DFT results

A Hf atom (bonded to 6 O at 2.08 to 2.34 Å; 2.1 Å from the defect's centre; 1.1 Å into the orthorhombic Hf0.5Zr0.5O2 from the interface) at an O vacancy (charge -1; spin moment 1 μB; at the interface) in a stack of interface model of orthorhombic Hf<sub>0.5</sub>Zr<sub>0.5</sub>O<sub>2</sub>(100) on a-Al<sub>2</sub>O<sub>3</sub> was studied in HSE06 (remark: one small model of the interface; the alloy is an ordered stand-in), where its intrinsic-atomic-orbital (IAO) charge of Hf (ground state) equals 1.36 e.

Within HSE06, a Hf atom (bonded to 6 O at 2.01 to 2.41 Å; 3.6 Å from the defect's centre; 5.6 Å into the amorphous HfO2 from the interface) at an O vacancy (charge +2; 6.6 Å into the amorphous HfO2 from the interface) in a stack of HfO<sub>2</sub>/Si(001) interface (remark: one small model of the interface) is found to have an intrinsic-atomic-orbital (IAO) charge of Hf (ground state) of 1.55 e.